First-principles data

BaC2O2N4·3H2O (Pnma) by r²SCAN+rVV10 -> magnetic moment 0.00 μB per atom